Computed values

monoclinic C3 Si1 V6 (#11), point defect In(Si), 1 out of 4
functional: DFT (r2SCAN)
density of states within about 0.4 eV of the Fermi level: 0.641 states/eV per atom

monoclinic Ca1 N6 Y3 Zr2 (#12), point defect V(N)× (next to 1 Ca, 3 Y and 2 Zr), 36-atom host supercell
functional: hybrid DFT (HSE06)
density of states within about 0.4 eV of the Fermi level: 0.149 states/eV per atom

tetragonal Bi2 Sn1 Zn1 (#122), point defect Sc(Sn), 1 out of 8
functional: DFT (LDA)
density of states within about 0.4 eV of the Fermi level: 0.243 states/eV per atom

rhombohedral Ni4 Ti3 (#148), point defect Zr(Ni) (8-fold site), 12.5% Zr substitution
functional: SOGGA11
density of states within about 0.4 eV of the Fermi level: 1.162 states/eV per atom

tetragonal Nb6 Ta1 (#139), point defect V(Ta)×, 35-atom host supercell
functional: r2SCAN+SOC
density of states within about 0.4 eV of the Fermi level: 1.305 states/eV per atom

Hf2MnIr (Fm-3m), neutral Hf vacancy, 32-atom cell
functional: MS-B86bl
density of states within about 0.4 eV of the Fermi level: 0.580 states/eV per atom

triclinic ordered Hf0.5Ti2.5N2 (#2)
functional: r2SCAN+SOC
density of states within about 0.4 eV of the Fermi level: 0.513 states/eV per atom

hexagonal Ni1 P3 Sr2 Zn2 (#194), point defect Ba(Sr), 1 out of 12
functional: r2SCAN+rVV10
density of states within about 0.4 eV of the Fermi level: 0.313 states/eV per atom
largest spin moment on one atom: 0.242 μB

monoclinic ordered SnSe0.75S0.25Te (#8)
functional: vdW-DF3-opt2
density of states within about 0.4 eV of the Fermi level: 0.298 states/eV per atom

monoclinic Ag2 Au5 Zn5 (#12)
functional: DFT-PBEsol
density of states within about 0.4 eV of the Fermi level: 0.282 states/eV per atom

rhombohedral In3 Mg2 (#166), point defect V(In)× (next to 9 In and 3 Mg), 35-atom host supercell
functional: TM
density of states within about 0.4 eV of the Fermi level: 0.369 states/eV per atom

triclinic As4 Hf1 Pd4 Zr2 (#1)
functional: v2-sregTM
density of states within about 0.4 eV of the Fermi level: 0.236 states/eV per atom

rhombohedral Fe1 La1 (#166), point defect Sc(La), 1 out of 14
functional: hybrid DFT (HSE06)
density of states within about 0.4 eV of the Fermi level: 0.728 states/eV per atom
spin polarisation near the Fermi level: -19.10 %
net spin moment of the cell: 26.39 μB
largest spin moment on one atom: 2.739 μB

trigonal C2 Mo3 N2 Ti1 (#156), point defect Ti(Mo)× (site 1 of 3), 32-atom host supercell
functional: DFT (r2SCAN)
density of states within about 0.4 eV of the Fermi level: 0.340 states/eV per atom
spin polarisation near the Fermi level: -7.12 %
net spin moment of the cell: 3.728 μB
largest spin moment on one atom: 0.496 μB

tetragonal Pd5 Si1 Ti1 (#123)
functional: DFT (r2SCAN)
density of states within about 0.4 eV of the Fermi level: 0.537 states/eV per atom

A15 V3Ir, point defect Pt(Ir), 1 out of 8
functional: DFT (r2SCAN)
density of states within about 0.4 eV of the Fermi level: 0.768 states/eV per atom

MgHf2Ga9 (P4/mmm), neutral Hf vacancy, 24-atom cell
functional: DFT-PBEsol
density of states within about 0.4 eV of the Fermi level: 0.403 states/eV per atom

tetragonal Ag1 Cu1 Sr1 (#119), point defect Pt(Cu), 1 out of 10
functional: DFT-PBEsol
density of states within about 0.4 eV of the Fermi level: 0.390 states/eV per atom

Hf2GeSb (P63/mmc)
functional: DFT-PBEsol
density of states within about 0.4 eV of the Fermi level: 0.473 states/eV per atom

monoclinic ordered PtS0.5Se0.75Te0.75 (#6), point defect V(Pt)× (site 2 of 4), 24-atom host supercell
functional: DFT (LDA)
density of states within about 0.4 eV of the Fermi level: 0.359 states/eV per atom

MgTa3B8 (P6/mmm), neutral H interstitial, 48-atom cell
functional: DFT (r2SCAN)
density of states within about 0.4 eV of the Fermi level: 0.206 states/eV per atom

trigonal Au1 Co1 Cu1 Sn3 (#164), point defect Pd(Cu), 1 out of 6
functional: DFT (r2SCAN)
density of states within about 0.4 eV of the Fermi level: 0.495 states/eV per atom

hexagonal tricobalt nitride, point defect P(N), 1 out of 6
functional: DFT-PBEsol
density of states within about 0.4 eV of the Fermi level: 1.248 states/eV per atom
spin polarisation near the Fermi level: -43.83 %
net spin moment of the cell: 14.64 μB
largest spin moment on one atom: 0.911 μB

SnSi3CGe3 (Pmm2), B substituting for C, 1 in 4
functional: hybrid DFT (HSE06)
density of states within about 0.4 eV of the Fermi level: 0.066 states/eV per atom

Mo2Ir3B5 (Imm2), neutral B vacancy (site 1 of 3), 50-atom cell
functional: r2SCAN+SOC
density of states within about 0.4 eV of the Fermi level: 0.361 states/eV per atom

monoclinic Sn1 Te4 Y4 (#12), point defect Cd(Y) (next to 1 Sn and 5 Te), 8.33% Cd substitution
functional: hybrid DFT (HSE06)
density of states within about 0.4 eV of the Fermi level: 0.121 states/eV per atom

Mn4GeS8 (F-43m)
functional: DFT (r2SCAN)
density of states within about 0.4 eV of the Fermi level: 0.444 states/eV per atom
spin polarisation near the Fermi level: 76.23 %
largest spin moment on one atom: 3.789 μB

tetragonal Co1 Pd1 Pt2 (#123), point defect Au(Pd), 1 out of 8
functional: DFT (r2SCAN)
density of states within about 0.4 eV of the Fermi level: 0.893 states/eV per atom
spin polarisation near the Fermi level: -39.69 %
largest spin moment on one atom: 2.255 μB

tetragonal Al11 Ti4 Zn1 (#99), point defect Ga(Al) (site 6 of 7), 9.09% Ga substitution
functional: DFT-PBEsol
density of states within about 0.4 eV of the Fermi level: 0.357 states/eV per atom

monoclinic ordered Y2OI1.5Br0.5 (#8)
functional: rev-vdW-DF2
density of states within about 0.4 eV of the Fermi level: 0.530 states/eV per atom
energy of mixing from Y2OBr2 and Y2OI2 in the C2/m structure: 2.887 meV/atom

tetragonal O7 Ru2 Sr2 (#141)
functional: DFT-PBEsol
density of states within about 0.4 eV of the Fermi level: 0.794 states/eV per atom
spin polarisation near the Fermi level: -2.11 %
largest spin moment on one atom: 0.051 μB

CuAsSe (Pnma), Ge substituting for As, 1 in 8
functional: hybrid DFT (HSE06)
density of states within about 0.4 eV of the Fermi level: 0.153 states/eV per atom